Computed values

optPBE-vdW run on GaIn2Te2Se (P-3m1, no. 164) (remark: doubtful) finished: DOS within ~0.2 eV of EF = 0.459 states/eV per atom
r²SCAN+rVV10 run on CoAuSe2 (P63/mmc, no. 194), constrained to the AuCoS2 lattice finished: DOS within ~0.2 eV of EF = 0.183 states/eV per atom
optB88-vdW run on VZr2B4 (Immm, no. 71) finished: DOS within ~0.2 eV of EF = 0.439 states/eV per atom
HSE06 run on BiInCdMg (Pmmm, no. 47), [001] axis strained uniaxially by -2.4% finished: DOS within ~0.2 eV of EF = 0.351 states/eV per atom, average electron speed at the Fermi level = 9.866 10⁵ m/s
PBEsol run on Al2Ni3Ca (P6/mmm, no. 191), under 8 GPa (remark: doubtful) finished: DOS within ~0.2 eV of EF = 0.380 states/eV per atom
r2SCAN run on Sc2IrCu (Fm-3m) finished: DOS within ~0.2 eV of EF = 0.554 states/eV per atom, average electron speed at the Fermi level = 5.175 10⁵ m/s
PBEsol run on Ti2CSi (P63/mmc, no. 194), (0001) plane strained biaxially by +1.5%, remaining dimensions unchanged finished: DOS within ~0.2 eV of EF = 0.389 states/eV per atom, strain energy per atom = 7.106 meV atom⁻¹, average in-plane normal stress (+ tensile, − compressive) = 5.744 GPa
rev-vdW-DF2 run on PbTaP (P4/nmm, no. 129) finished: DOS within ~0.2 eV of EF = 0.458 states/eV per atom